First-principles data

crystal	case	theory	remark	O 1s binding energy (referenced to the vacuum level of the adsorbate-free surface, calibrated to one measured line) [eV]	oxygen 1s core-electron binding energy shift (ΔCEBE) from the same level in the substrate [eV]
bare monoclinic HfO2(-111)	surface O atom (bonded to 2 Hf, and to Si of the adsorbate; 0.1 Å above the adsorbate-free surface's top heavy atom) beside the adsorbed product of the step SiH2(NEt2)2 → SiH2(NEt2)* + NEt2*, coverage 0.76 per nm²	PBEsol ΔSCF on r2SCAN+rVV10 geometries	its lab check passed, but had no case like this; the product may have lower forms	536.54	0.89